Calculated properties

| crystal | space group | system | functional | remark | result |
|---|---|---|---|---|---|
| 1T-HfS2 | P-3m1, trigonal | Be_{Hf} defect, atoms exchanged with reservoirs of the pure elements | rev-vdW-DF2 with HSE06 band edges | not checked against measurements | formation energy with Fermi level in mid gap 4.38 eV; most stable charge with Fermi level in mid gap -2 e |
| rhombohedral MoS2 | - | Au_{i} defect, atoms exchanged with reservoirs of the pure elements | DFT-HSE06 | a lower state may be missing; not checked against measurements | formation energy with Fermi level in mid gap 2.69 eV; most stable charge with Fermi level in mid gap 1 e; formation energy with Fermi level at valence band top (charge +1) 2.04 eV |
| N5Ta3 | Cmcm, orthorhombic | Bi_{Ta} defect, Wyckoff 4c, CN = 6 (N), d_avg = 2.08 Å, μi = μi(elemental phase) | DFT-HSE06 | a hybrid suits this metal reservoir poorly; not checked against measurements | formation energy with Fermi level in mid gap 7.65 eV; most stable charge with Fermi level in mid gap 0.00 e; formation energy with Fermi level at valence band top (charge +4) 5.24 eV; formation energy with Fermi level at valence band top (charge 0) 7.65 eV; formation energy with Fermi level at valence band top (charge -2) 10.41 eV |
| ordered Ga0.875Al0.125As | F-43m, cubic | Ni_{Al} defect, ordered compound, μi set to the pure elements | DFT-HSE06 | a hybrid suits this metal reservoir poorly; not checked against measurements | formation energy with Fermi level in mid gap 1.46 eV; most stable charge with Fermi level in mid gap -1 e; formation energy with Fermi level at valence band top (charge 0) 1.95 eV; formation energy with Fermi level at valence band top (charge -1) 2.20 eV; formation energy with Fermi level at valence band top (charge -2) 3.51 eV |
| ordered Sc0.125Al0.875N | Cm, monoclinic | Cd_{Sc} defect, ordered compound, μi set to the pure elements | DFT-HSE06 | a hybrid suits this metal reservoir poorly; not checked against measurements | formation energy with Fermi level in mid gap 5.21 eV; most stable charge with Fermi level in mid gap -1 e; formation energy with Fermi level at valence band top (charge 0) 6.72 eV; formation energy with Fermi level at valence band top (charge -1) 7.89 eV |
| 2H-MoSe2 | - | K_{Mo} defect, atoms exchanged with reservoirs of the pure elements | r²SCAN+rVV10 with HSE06 band edges | not checked against measurements | formation energy with Fermi level in mid gap 6.10 eV; most stable charge with Fermi level in mid gap -1 e |
| antimonselite (Sb2Se3) | - | Li_{i} defect, atoms exchanged with reservoirs of the pure elements | r²SCAN+rVV10 with HSE06 band edges | a lower state may be missing; not checked against measurements | formation energy with Fermi level in mid gap -1.58 eV; most stable charge with Fermi level in mid gap 1 e |
| ordered Ga0.25Al0.75P | P-43m, cubic | Au_{Al} defect, ordered compound, μi set to the pure elements | rev-vdW-DF2 with HSE06 band edges | not checked against measurements | formation energy with Fermi level in mid gap 2.92 eV; most stable charge with Fermi level in mid gap -1 e |